DFT results

orthorhombic ThMoB₄ in Cmmm by r²SCAN => bulk modulus 226 GPa